According to r2SCAN+rVV10, an SnS-type monolayer of SnS (at +4% strain along the zigzag axis with the other axis held, uniform polarization reversal at fixed lattice, s is the path length over all atoms) (remark: not checked against measurements) has a ΔE at s = 0.12 Å relative to the starting configuration of 15.3 meV per 4-atom cell, a ΔE at s = 0.23 Å relative to the starting configuration of 44.6 meV per 4-atom cell, a ΔE at s = 0.37 Å relative to the starting configuration of 73.6 meV per 4-atom cell, a ΔE at s = 0.48 Å relative to the starting configuration of 82.8 meV per 4-atom cell and a ΔE at s = 0.62 Å relative to the starting configuration of 82.7 meV per 4-atom cell.